crystal	space group	functional	energy of formation [eV per atom]
CoNaO6Ti2	P4mm	PBE+U	-2.7